Relaxed structures from a DFT study of these cases:
- a 2-atom Ru cluster on α-cristobalite SiO2(101) with 4.9 Cl per nm²
- a single Ru adatom on α-cristobalite SiO2(101) with 4.9 Cl per nm²
- a 3-atom Ru cluster on α-cristobalite SiO2(101) with 4.9 Cl per nm²
- a 4-atom Ru cluster on α-cristobalite SiO2(101) with 4.9 Cl per nm²
- a 5-atom Ru cluster on α-cristobalite SiO2(101) with 4.9 Cl per nm²
- a 6-atom Ru cluster on α-cristobalite SiO2(101) with 4.9 Cl per nm²

They can include metastable forms and reference structures, such as a clean host or a free molecule. Learned potentials proposed many of the starting structures, and made any amorphous part.

A slab (Cl8H8O56Ru6Si32, net moment 8 μB), relaxed in r2SCAN+rVV10 with the first 40 atoms held:
110
Lattice="12.8567 0 0 -2.0524 12.6918 0 0 0 27.2" pbc="T T F"
H 7.08 2.814 2
H 3.353 5.987 2
H -0.375 9.16 2
H 8.755 12.333 2
H 1.73 0.184 2.474
H 10.859 3.357 2.474
H 7.132 6.53 2.474
H 3.405 9.703 2.474
O 5.86 1.102 3.332
O 2.133 4.275 3.332
O 11.262 7.448 3.332
O 7.535 10.621 3.332
Si 6.589 2.542 3.355
Si 2.862 5.715 3.355
Si -0.866 8.888 3.355
Si 8.264 12.061 3.355
Si 2.254 0.294 3.843
O 9.267 0.518 3.774
Si 11.383 3.467 3.843
O 5.539 3.691 3.774
Si 7.656 6.64 3.843
O 1.812 6.864 3.774
Si 3.929 9.813 3.843
O 10.941 10.037 3.774
O 0 2.816 3.898
O 9.129 5.989 3.898
O 5.402 9.162 3.898
O 1.675 12.335 3.898
Si 5.232 0.017 4.345
O 2.383 1.84 4.29
Si 1.505 3.19 4.345
O 11.512 5.013 4.29
Si 10.634 6.363 4.345
O 7.785 8.186 4.29
Si 6.907 9.536 4.345
O 4.058 11.359 4.29
O 7.806 2.578 4.414
O 4.078 5.75 4.414
O 0.351 8.923 4.414
O 9.48 12.096 4.414
Si 9.104 1.718 4.838
Si 1.644 8.063 4.838
Si 10.781 11.244 4.827
O 10.408 2.673 4.867
Si 5.378 4.892 4.85
O 6.679 5.85 4.866
O 2.949 9.018 4.866
O -0.775 12.201 4.864
O 5.306 0.665 5.829
O 1.546 3.809 5.839
O 10.605 6.987 5.849
O 6.951 10.122 5.848
O 8.933 1.074 6.311
O 5.218 4.289 6.339
O 1.405 7.433 6.301
O 10.593 10.648 6.301
Si 4.866 0.361 7.349
O 0.406 2.084 7.433
Si 1.112 3.535 7.366
Si 10.231 6.769 7.417
Si 6.539 9.843 7.384
O 2.178 11.578 7.367
O 9.567 5.298 7.535
O 5.782 8.428 7.498
O 3.646 6.904 7.554
O -0.004 10.164 7.604
Si 9.656 1.246 7.743
Si 2.175 7.551 7.714
Si -1.499 10.763 7.71
O 11.127 0.578 7.751
O 3.777 1.447 7.829
O 7.402 3.82 7.773
Si 5.902 4.421 7.803
O 0.057 4.649 7.846
O 5.486 11.017 7.79
O 9.206 7.846 8.007
O 9.806 2.798 8.116
O 2.337 9.104 8.128
Si 1.452 10.437 8.234
O -1.374 12.308 8.199
Si 12.602 0.911 8.3
O 2.4 3.598 8.338
O 5.967 5.956 8.291
O 11.592 6.846 8.294
Si 5.032 7.266 8.315
O 6.132 0.449 8.361
Si 8.886 4.104 8.353
O 7.801 9.937 8.366
O 10.499 9.907 8.738
O 8.741 0.479 8.836
Si 3.647 2.705 8.838
O 5.001 3.569 8.835
Si -0.063 5.928 8.829
O 1.314 6.766 8.825
Si 5.357 12.262 8.788
Si 8.999 9.066 9.117
Cl 4.491 7.827 10.188
Cl 1.3 11.01 10.173
Cl 12.483 1.586 10.258
Cl 8.805 4.425 10.344
Cl 7.692 7.619 10.571
Cl 3.317 2.063 10.723
Cl -0.41 5.326 10.725
Cl 5.195 11.578 10.715
Ru 10.101 10.182 10.841
Ru 7.805 11.321 10.931
Ru 9.695 12.418 11.893
Ru 8.245 9.31 12.196
Ru 10.184 10.409 13.191
Ru 7.942 11.426 13.422

A slab (Cl8H8O56Ru6Si32, net moment 2 μB), relaxed in r2SCAN+rVV10 with the first 40 atoms held:
110
Lattice="12.8567 0 0 -2.0524 12.6918 0 0 0 27.2" pbc="T T F"
H 7.08 2.814 2
H 3.353 5.987 2
H -0.375 9.16 2
H 8.755 12.333 2
H 1.73 0.184 2.474
H 10.859 3.357 2.474
H 7.132 6.53 2.474
H 3.405 9.703 2.474
O 5.86 1.102 3.332
O 2.133 4.275 3.332
O 11.262 7.448 3.332
O 7.535 10.621 3.332
Si 6.589 2.542 3.355
Si 2.862 5.715 3.355
Si -0.866 8.888 3.355
Si 8.264 12.061 3.355
Si 2.254 0.294 3.843
O 9.267 0.518 3.774
Si 11.383 3.467 3.843
O 5.539 3.691 3.774
Si 7.656 6.64 3.843
O 1.812 6.864 3.774
Si 3.929 9.813 3.843
O 10.941 10.037 3.774
O 0 2.816 3.898
O 9.129 5.989 3.898
O 5.402 9.162 3.898
O 1.675 12.335 3.898
Si 5.232 0.017 4.345
O 2.383 1.84 4.29
Si 1.505 3.19 4.345
O 11.512 5.013 4.29
Si 10.634 6.363 4.345
O 7.785 8.186 4.29
Si 6.907 9.536 4.345
O 4.058 11.359 4.29
O 7.806 2.578 4.414
O 4.078 5.75 4.414
O 0.351 8.923 4.414
O 9.48 12.096 4.414
Si 9.103 1.72 4.837
Si 5.373 4.891 4.842
Si 1.65 8.069 4.837
Si 10.778 11.235 4.849
O 10.4 2.683 4.865
O 6.68 5.844 4.868
O 2.955 9.022 4.865
O -0.773 12.188 4.856
O 5.296 0.663 5.83
O 10.689 6.993 5.84
O 6.955 10.173 5.831
O 1.495 3.778 5.852
O 8.888 1.131 6.321
O 5.153 4.3 6.329
O 1.481 7.465 6.323
O 10.616 10.574 6.308
Si 4.825 0.429 7.354
Si 1.093 3.558 7.407
O 9.445 5.361 7.424
Si 10.207 6.782 7.361
O 5.805 8.482 7.433
Si 6.517 9.925 7.359
O 2.047 11.688 7.411
O 11.168 0.672 7.562
Si 9.717 1.303 7.703
O 0.408 2.161 7.683
O 7.334 3.782 7.692
Si -1.53 10.831 7.747
O 3.807 1.59 7.801
Si 5.861 4.45 7.771
O 0.074 4.76 7.821
O 3.654 6.991 7.772
Si 2.189 7.671 7.759
O 9.19 7.947 7.801
O -0.064 10.122 7.763
O 5.456 11.065 7.803
O -1.35 12.384 8.032
O 9.76 2.874 8.119
O 2.361 9.225 8.139
Si 8.802 4.142 8.233
O 6.04 6.002 8.183
O 2.43 3.765 8.305
Si 5.133 7.326 8.325
Si 1.403 10.515 8.305
O 6.111 0.492 8.353
O 11.456 6.816 8.395
O 7.776 10.045 8.358
Si 12.541 0.921 8.527
O 8.767 0.523 8.8
Si 3.62 2.819 8.835
Si -0.069 6.011 8.799
O 1.226 6.953 8.839
Si 9.063 9.189 8.837
O 10.391 10.083 8.841
Si 5.349 12.333 8.782
O 4.984 3.687 8.884
Cl 8.544 4.788 10.195
Cl 1.35 11.077 10.245
Cl 5.041 7.905 10.262
Cl 3.2 2.141 10.686
Cl 8.758 8.515 10.716
Cl 5.257 11.77 10.747
Ru 11.865 0.882 10.779
Cl -0.216 5.437 10.792
Ru 9.656 0.733 10.996
Ru 11.758 3.194 11.47
Ru 9.527 2.987 11.717
Cl -1.464 12.421 12.292
Ru 12.105 1.582 13.079
Ru 9.859 1.406 13.345

A slab (Cl8H8O56Ru6Si32, net moment 6 μB), relaxed in PBEsol with the first 40 atoms held:
110
Lattice="12.8567 0 0 -2.0524 12.6918 0 0 0 27.2" pbc="T T F"
H 7.08 2.814 2
H 3.353 5.987 2
H -0.375 9.16 2
H 8.755 12.333 2
H 1.73 0.184 2.474
H 10.859 3.357 2.474
H 7.132 6.53 2.474
H 3.405 9.703 2.474
O 5.86 1.102 3.332
O 2.133 4.275 3.332
O 11.262 7.448 3.332
O 7.535 10.621 3.332
Si 6.589 2.542 3.355
Si 2.862 5.715 3.355
Si -0.866 8.888 3.355
Si 8.264 12.061 3.355
Si 2.254 0.294 3.843
O 9.267 0.518 3.774
Si 11.383 3.467 3.843
O 5.539 3.691 3.774
Si 7.656 6.64 3.843
O 1.812 6.864 3.774
Si 3.929 9.813 3.843
O 10.941 10.037 3.774
O 0 2.816 3.898
O 9.129 5.989 3.898
O 5.402 9.162 3.898
O 1.675 12.335 3.898
Si 5.232 0.017 4.345
O 2.383 1.84 4.29
Si 1.505 3.19 4.345
O 11.512 5.013 4.29
Si 10.634 6.363 4.345
O 7.785 8.186 4.29
Si 6.907 9.536 4.345
O 4.058 11.359 4.29
O 7.806 2.578 4.414
O 4.078 5.75 4.414
O 0.351 8.923 4.414
O 9.48 12.096 4.414
Si 10.784 11.239 4.838
Si 9.109 1.722 4.851
O 10.419 2.675 4.885
Si 5.381 4.89 4.856
O 6.685 5.849 4.883
Si 1.651 8.064 4.858
O 2.958 9.024 4.88
O -0.772 12.205 4.881
O 5.26 0.66 5.839
O 10.62 7.006 5.843
O 1.485 3.718 5.883
O 6.995 10.127 5.862
O 5.185 4.286 6.348
O 10.583 10.6 6.296
O 8.922 1.139 6.353
O 1.472 7.465 6.352
Si 4.748 0.425 7.356
Si 1.056 3.609 7.44
Si 10.129 6.823 7.389
O 5.688 8.487 7.43
Si 6.49 9.893 7.386
O 1.97 11.678 7.415
O 9.465 5.337 7.46
O 5.429 11.099 7.706
O 11.055 0.628 7.846
Si 9.586 1.321 7.822
O 3.715 1.592 7.789
O 0.314 2.209 7.789
O 7.354 3.794 7.808
Si 5.875 4.457 7.811
O 0.032 4.812 7.771
Si 2.136 7.649 7.825
O -0.1 10.096 7.755
Si -1.589 10.747 7.753
O 3.597 6.948 7.86
O 9.074 7.941 7.871
O -1.397 12.335 8.104
O 6.023 6.016 8.213
O 2.329 9.216 8.205
O 9.757 2.867 8.262
Si 1.354 10.5 8.334
O 6.01 0.49 8.38
Si 12.542 0.879 8.423
O 2.368 3.757 8.379
Si 8.82 4.19 8.384
O 11.428 6.899 8.37
Si 5.089 7.326 8.379
O 7.641 9.981 8.534
Si -0.165 6.018 8.844
O 10.319 10.042 8.808
Si 5.258 12.307 8.757
O 8.616 0.554 8.873
Si 3.596 2.814 8.857
O 4.956 3.684 8.899
O 1.164 6.941 8.908
Si 8.994 9.079 9.129
Cl 8.698 4.772 10.319
Cl 5.064 7.89 10.321
Cl 1.246 11.084 10.272
Cl 12.384 1.005 10.51
Cl 4.981 11.514 10.639
Cl 3.24 2.116 10.72
Cl -0.469 5.268 10.7
Ru 7.299 10.613 10.917
Ru 9.128 9.102 11.481
Ru 9.5 11.536 11.458
Ru 7.354 9.439 13.048
Ru 7.619 11.809 12.993
Ru 9.494 10.408 13.578
Cl 5.984 8.06 14.102

A slab (Cl8H8O56Ru6Si32, net moment 6 μB), relaxed in rev-vdW-DF2 with the first 40 atoms held:
110
Lattice="12.8567 0 0 -2.0524 12.6918 0 0 0 27.2" pbc="T T F"
H 7.08 2.814 2
H 3.353 5.987 2
H -0.375 9.16 2
H 8.755 12.333 2
H 1.73 0.184 2.474
H 10.859 3.357 2.474
H 7.132 6.53 2.474
H 3.405 9.703 2.474
O 5.86 1.102 3.332
O 2.133 4.275 3.332
O 11.262 7.448 3.332
O 7.535 10.621 3.332
Si 6.589 2.542 3.355
Si 2.862 5.715 3.355
Si -0.866 8.888 3.355
Si 8.264 12.061 3.355
Si 2.254 0.294 3.843
O 9.267 0.518 3.774
Si 11.383 3.467 3.843
O 5.539 3.691 3.774
Si 7.656 6.64 3.843
O 1.812 6.864 3.774
Si 3.929 9.813 3.843
O 10.941 10.037 3.774
O 0 2.816 3.898
O 9.129 5.989 3.898
O 5.402 9.162 3.898
O 1.675 12.335 3.898
Si 5.232 0.017 4.345
O 2.383 1.84 4.29
Si 1.505 3.19 4.345
O 11.512 5.013 4.29
Si 10.634 6.363 4.345
O 7.785 8.186 4.29
Si 6.907 9.536 4.345
O 4.058 11.359 4.29
O 7.806 2.578 4.414
O 4.078 5.75 4.414
O 0.351 8.923 4.414
O 9.48 12.096 4.414
Si 10.781 11.236 4.846
Si 9.107 1.718 4.858
O 10.42 2.673 4.894
Si 5.378 4.887 4.862
O 6.687 5.847 4.892
Si 1.65 8.061 4.864
O 2.958 9.025 4.89
O -0.77 12.203 4.891
O 5.261 0.674 5.838
O 10.625 7.016 5.844
O 1.505 3.754 5.874
O 6.984 10.151 5.856
O 5.176 4.259 6.347
O 10.566 10.59 6.304
O 8.911 1.118 6.357
O 1.467 7.442 6.353
Si 4.745 0.418 7.353
Si 1.049 3.595 7.421
O 9.478 5.29 7.42
Si 10.119 6.794 7.383
O 5.705 8.466 7.407
Si 6.489 9.89 7.382
O 1.996 11.651 7.399
O 0.327 2.16 7.683
O -0.084 10.062 7.717
O 5.399 11.07 7.734
O 11.064 0.577 7.83
Si 9.595 1.279 7.824
O 3.69 1.567 7.799
O 7.358 3.743 7.797
Si 5.881 4.423 7.808
O -0.003 4.773 7.777
Si 2.145 7.611 7.825
Si -1.582 10.704 7.756
O 3.611 6.91 7.851
O 9.036 7.884 7.877
O -1.391 12.29 8.141
O 6.049 5.986 8.202
O 2.346 9.181 8.208
O 9.773 2.827 8.269
Si 1.367 10.469 8.312
O 6.008 0.499 8.384
Si 12.557 0.861 8.391
O 2.342 3.735 8.395
Si 8.83 4.154 8.363
O 11.412 6.873 8.382
Si 5.11 7.298 8.358
O 7.661 9.987 8.504
O 10.352 9.954 8.807
Si 5.24 12.293 8.774
O 8.627 0.508 8.883
Si 3.581 2.797 8.868
O 4.951 3.66 8.898
Si -0.177 5.988 8.851
O 1.165 6.9 8.904
Si 8.974 9.051 9.114
Cl 8.696 4.773 10.297
Cl 5.08 7.871 10.309
Cl 1.224 11.063 10.257
Cl 12.404 1.121 10.471
Cl 3.239 2.094 10.741
Cl -0.473 5.231 10.715
Cl 4.942 11.539 10.682
Ru 7.337 10.743 11.056
Ru 9.181 9.195 11.482
Ru 9.558 11.649 11.604
Ru 7.44 9.419 13.107
Ru 7.674 11.828 13.202
Ru 9.595 10.402 13.659
Cl 6.07 7.919 14.029
